1. Au₄Hf (I4/m, No. 87): r²SCAN formation energy -0.42 eV/atom
2. Na₂S₂O₆ (sodium dithionate) (P321, No. 150): r²SCAN formation energy -1.72 eV/atom; vs experiment: Na2S2O6 (phase not stated): formation enthalpy -399.9 kcal/mol, or -1.734 eV/atom (298 K)
3. Ni₃Nd₂As₄ (C222, No. 21): r²SCAN formation energy -0.95 eV/atom
4. rhombohedral ZnIn2S4 (R3m): optB86b-vdW formation energy -0.61 eV/atom